Computed values

Formula  Symmetry  System  Functional  Number of unpaired spins in charge state +5  Number of unpaired spins in charge state +4  Number of unpaired spins in charge state +3  Number of unpaired spins in charge state -1
rutile TiO2  P42/mnm  N on O's site  r2SCAN  0.0  1  0.0  0.0